- ordered In0.375Ga0.625Se0.5S0.5 (#156), As_Se defect (site 2 of 4), 1 out of 12: rVV10 calculated gap between filled and empty levels 0.000 eV